When Cd4ZnS5 (No. 44) is calculated with GGA-PBE, the bulk modulus B0 is 56 GPa.

When AlB2N2P (No. 156) is calculated with r²SCAN, the bulk modulus B0 is 218 GPa.

We ran PET-OMat-S (machine-learned potential) on HfSiC2 (No. 160) (remark: doubtful: the cell is unstable against strain in DFT) and found that its bulk modulus B0 is 159 GPa.

When Al4P3As (No. 38) is calculated with GGA-PBEsol, the bulk modulus B0 is 83 GPa.